Simulation summary

Calculations on the reaction H2O(g) → OH* + H* (dissociative adsorption) at the two atoms of one dimer (bare Si and bare Si) on otherwise Cl-covered Si(001)-2×1 (2.36 nm² cell) with r2SCAN+rVV10 yield a TS bond length of the new O-Si bond of 1.79 Å, a TS bond length of the new H-Si bond of 1.89 Å, a TS bond length of the scissile O-H bond of 1.24 Å and a lower bound on the magnitude of the unstable-mode frequency at the transition state of 1298 cm^-1.
With r2SCAN, we obtain for Ge (germanium) [Fd3̄m, No. 227] (stretched along [111] with all other stress components relaxed to a constant 2 GPa hydrostatic tension, stress and strain in excess of their hydrostatic values) (remark: on a coarse k-mesh that may miss the band edges) a band gap at the r2SCAN maximum stress of 0.00 eV.
Calculations on an isolated slab with 8 metal-atom layers built from bulk P42/nmc HfO₂ in the (100) orientation (Miller indices referred to a 3.6 × 3.6 × 5.2 Å cell, 5 H₂O adsorbed per 37 Å² surface cell on each side) with LDA on r2SCAN+rVV10 geometries (remark: the same calculation in r2SCAN+rVV10 missed its lab check; it may have no barrier to the lower form; only metastable) yield a surface energy γ (mean of both faces, relative to the crystal and free H2O at 0 K) of -1.42 J/m2.
Calculations on the dissociation of adsorbed H₂ into 2 adsorbed H atoms on Rh(111) at an EtCp coverage of 2.5 nm⁻² (supercell area of 1.57 nm²) with r2SCAN+rVV10//rev-vdW-DF2 (remark: the same calculation in rev-vdW-DF2 missed its lab check on clean surfaces' barriers; the slab's lower magnetic state isn't used; it binds differently on the clean surface; the clean surface's cell may differ in width; the top lies below the separated reactants or products) yield a change in apparent activation energy relative to the clean surface, both measured from the gas phase of 0.42 eV.
Calculations on H migration by the interstitial mechanism in Ti [P63/mmc] (at the highest saddle for diffusion in three dimensions, H next to 3 Ti) with r2SCAN yield a lower local-mode energy ħω_⊥ of hydrogen transverse to the path (frozen host) of 195 meV and a higher vibrational energy ħω of H perpendicular to the migration path (host atoms fixed) of 204 meV.
With rev-vdW-DF2, we obtain for the CH₃CH₂CHC(a) → CH₃CHCHC(a) + H(a) step on the C49-TiSi₂(021) slab terminated by Si (bulk cell with a < c < b) (remark: not checked against measurements) a ΔEr (each adsorbed species calculated separately) of -0.22 eV.
Calculations on a Ga atom (bonded to 4 O; 3.08 Å from the defect) at interstitial H (charge +1; as a hydroxyl; nearest metals Ga at 2.4 Å, Zn at 2.5 Å, Ga at 3.1 Å, In at 3.2 Å and Zn at 3.7 Å) in amorphous In-Ga-Zn oxide (In:Ga:Zn = 3:2:1) with r2SCAN (remark: such values missed their lab check; a learned potential made the glass) yield a ⁷¹Ga quadrupolar coupling constant C_Q of 9.6 MHz and a quadrupolar asymmetry parameter ηQ of 0.69.
With transition-state theory on ωB97M-V//r2SCAN+rVV10, we obtain for the etch step CHF3(g) → CF2 (near the surface, with no covalent bond to it) + F (on 1 Al) + H (on 1 O) (CHF3 breaking its C-F bond) on bare (0001) surface of α-Al₂O₃ (1.37 nm² supercell) (remark: not checked against measurements) a log10 of the pseudo-first-order rate constant in s⁻¹ per free site, from the gas at 1 Torr and 250 °C of 3.1, a log10 of the pseudo-first-order rate constant in s⁻¹ per free site, from the gas at 1 Torr and 600 °C of 2.7, a log10 of the rate constant (s⁻¹) from the adsorbed state at 25 °C of 2.7, a log10 of the rate constant (s⁻¹) from the adsorbed state at 250 °C of 6.9 and a log10 of the rate constant (s⁻¹) from the adsorbed state at 600 °C of 9.3.
Calculations on N at the O position in cubic yttrium sesquioxide (charge +2, spin 1/2, about C1 symmetry, nucleus: Y with 5 O at 2.17 to 2.28 Å and 1 N at 2.55 Å, 2.55 Å from the atom with the most spin, mean of 2 alike) with PBEsol on HSE06 geometries yield a Voronoi atomic spin population ρ of 0.019 electrons.
With r2SCAN+rVV10, we obtain for the band of the antisymmetric N-H stretch of weakly hydrogen-bonded NH2 bonded to Si (one mode per cell) at the reacting site before the step N-H* + SiMe3(NMe2) → N-SiMe3* + HNMe2 on α-cristobalite SiO₂(101) surface with 4.9 NH₂/nm² (1.6 nm² surface cell) (remark: not checked against measurements; one of several forms of this termination) an IR intensity per cell from the dynamic dipole normal to the surface of 6.2 km/mol.
With HSE06 on r2SCAN geometries, we obtain for a Ga atom (bonded to 5 O; 3.50 Å from the defect) at interstitial H (charge -1; as H on metal; nearest metals Zn at 1.8 Å, In at 2.0 Å, In at 2.1 Å, Zn at 3.2 Å and In at 3.3 Å) in amorphous In-Ga-Zn oxide (In:Ga:Zn = 10:1:1) (remark: such values missed their lab check; a learned potential made the glass; usually not the lowest form at this charge) a ⁷¹Ga quadrupolar coupling constant C_Q of 22.1 MHz.
Calculations on ScRh₆P₄ [P6̄, No. 174] (geometry optimized at the r²SCAN level) with r2SCAN with spin–orbit coupling + Boltzmann transport with a constant mean free path (remark: the same calculation in r2SCAN missed its lab check; so anisotropic that a polycrystal's value can lie far from the mean) yield a nH(295 K) from the magnitude of the mean Hall coefficient of 1.33 ×10²² cm⁻³ and a Hall mobility at 295 K divided by the mean free path in nm of 1.44 cm2/V·s.